Calculated properties

Ru(0001) (clean surface), C atom (in CO; bonded to O, and to Ru of the surface) of reacted COS (split into CO (on Ru) and S (on Ru)), adsorbed at an areal density of 0.99/nm² | PBEsol ΔSCF on r2SCAN+rVV10 geometries (remark: its lab check passed, but had no case like this; other products may be lower) | Fermi-referenced C 1s XPS binding energy calibrated to a single measured peak: 285.64 eV
O-covered Mo(110) (0.50 ML, threefold sites, 2×1), C atom (in C2H6N; bonded to 3 H and N; C-N 1.46 Å) of reacted Ta(NMe2)5 (split into C8H24N4Ta (on Mo and O) and C2H6N (on Mo)), adsorbed at an areal density of 0.89/nm² | r2SCAN ΔSCF on r2SCAN+rVV10 geometries (remark: its lab check passed, but had no case like this; other products may be lower) | Fermi-referenced C 1s XPS binding energy calibrated to a single measured peak: 285.28 eV
α-cristobalite SiO2(101) with 4.9 Q³ silanols/nm², C atom (in C5H13OSi; bonded to 3 H and C; one of 2 alike) of the adsorbed product of the step O-SiMe2(NMe2)* + iPrOH → O-SiMe2(OiPr)* + HNMe2 (earlier: SiMe2(NMe2)2 binds at O-H and loses NMe2 as HNMe2), adsorbed at an areal density of 0.61/nm² | r2SCAN ΔSCF on r2SCAN+rVV10 geometries (remark: its lab check passed, but had no case like this; the product may have lower forms) | BE(C 1s) relative to E_vac of the surface prior to adsorption (single-line experimental calibration): 290.52 eV
p(2×2) asymmetric-dimer reconstruction of clean Si(100), C atom (in C5MoO5; bonded to O and Mo; one of 5 alike) of reacted Mo(CO)6 (split into C5MoO5 (on Si) and CO (on Si)), adsorbed at an areal density of 0.85/nm² | r2SCAN ΔSCF on r2SCAN+rVV10 geometries (remark: its lab check passed, but had no case like this; other products may be lower; less sure, as electrons probably drifted into a level that the hole pulls down) | BE(C 1s) relative to E_vac of the surface prior to adsorption (single-line experimental calibration): 291.82 eV
amorphous Al2O3 with 7.2 OH per nm², C atom (bonded to O and 2 C; C-O 1.27 Å, C-C 1.39 to 1.54 Å) of intact adsorbed hexafluoroacetylacetone (enol), coverage 0.90 per nm² | HSE06 ΔSCF on r2SCAN+rVV10 geometries (remark: its lab check passed, but had no case like this; one small patch, and a learned potential made the glass; the surface is metastable, as it has a lower form; less sure, as electrons probably drifted into a level that the hole pulls down) | BE(C 1s) relative to E_vac of the surface prior to adsorption (single-line experimental calibration): 293.69 eV
bare (010) surface of NiSi (space group Pnma, b < a and b < c), C atom (bonded to 3 H and C; one of 4 alike) of intact adsorbed SiH3(NiPr2), adsorbed at an areal density of 0.89/nm² | r2SCAN ΔSCF on r2SCAN+rVV10 geometries (remark: its lab check passed, but had no case like this; the thin slab distorts; the surface is metastable, as it has a lower form) | Fermi-referenced C 1s XPS binding energy calibrated to a single measured peak: 284.67 eV
amorphous HfO2 surface with OH at an areal density of 6.7 nm⁻², C atom (bonded to 3 H and N; one of 8 alike) of intact adsorbed Sn(NMe2)4, adsorbed at an areal density of 0.84/nm² | HSE06 ΔSCF on r2SCAN+rVV10 geometries (remark: its lab check passed, but had no case like this; one small patch, and a learned potential made the glass; at best metastable, as a reacted form is lower; a bond of the surface opens) | BE(C 1s) relative to E_vac of the surface prior to adsorption (single-line experimental calibration): 290.52 eV
Ir(111) (clean surface), C atom (in C6H18N3Sn; bonded to 3 H and N; one of 6 alike) of reacted Sn(NMe2)4 (split into C6H18N3Sn (on Ir) and C2H6N (on Ir)), adsorbed at an areal density of 0.98/nm² | PBEsol ΔSCF on r2SCAN+rVV10 geometries (remark: its lab check passed, but had no case like this; other products may be lower) | Fermi-referenced C 1s XPS binding energy calibrated to a single measured peak: 285.23 eV
pristine β-Si3N4(0001), C atom (in C2H5; bonded to 3 H and C) of reacted ZnEt2 (split into C2H5Zn (on N and Si) and C2H5 (on Si)), adsorbed at an areal density of 0.67/nm² | r2SCAN ΔSCF on r2SCAN+rVV10 geometries (remark: its lab check passed, but had no case like this; the surface is metastable, as it has a lower form; other products may be lower) | BE(C 1s) relative to E_vac of the surface prior to adsorption (single-line experimental calibration): 289.78 eV